DFT results

Task: estimate the DFT (r2SCAN) result for SrHgO2 (space group R-3m).
Answer: mean electron mass 0.62 electron masses